Calculated properties

* SrSnSe2 (space group Cm, No. 8), hole carriers: r²SCAN + SOC (remark: The undoped crystal's own electrons and holes change the coefficient by 10 μV/K or more up to 10¹⁸ per cm³ at 600 K and up to 10¹⁹ at 900 K, and the second set's often at heavier doping and lower temperature too. Those values hang on the gap, and on giving electrons and holes the same relaxation time. r2SCAN usually makes a gap too narrow. HSE06 gives these bands a gap of 0.62 eV) highest power factor over relaxation time (with a coefficient of at least 100 microvolt per K, 300 K) 3.1 ×10¹⁰ W/(m K² s), highest power factor over relaxation time (with a coefficient of at least 100 microvolt per K, 600 K) 23 ×10¹⁰ W/(m K² s)
* TiNbF6 (space group I4/mmm): HSE electronic permittivity 2.82, refractive index 1.68, birefringence 0.124, reflectance below the gap 0.064, electronic polarisability 12.0 Å³ per formula unit
* AgCuS (silver copper sulfide) (space group Cmcm, No. 63), hole carriers: HSE06 + SOC Seebeck coefficient at 900 K (doping 1e+18 per cm³) 588 μV/K, Seebeck coefficient at 900 K (doping 1e+19 per cm³) 427 μV/K, Seebeck coefficient at 900 K (doping 1e+20 per cm³) 244 μV/K, Seebeck coefficient at 900 K (doping 1e+21 per cm³) 116 μV/K
* Ga2TeS2 (space group I4_1md, No. 109): r²SCAN+rVV10 and r²SCAN strongest Raman line 214 cm-1, strongest Raman line percent of area 41, strongest Raman line efficiency 2200 ×10⁻⁹ per cm per sr, total Raman efficiency 5500 ×10⁻⁹ per cm per sr, mean electronic permittivity 6.01